First-principles data

crystal  symmetry  case  theory  result
H2AsPZrO6  P3  -  r2SCAN+D3(BJ)  average volume per atom 12.8 Å³ per atom
SnGe3Si6  I-4m2  -3% uniaxial strain along [110]  GGA-PBEsol  ΔE vs. the undeformed cell 6.178 meV/atom; uniaxial stress (tension positive) -2.905 GPa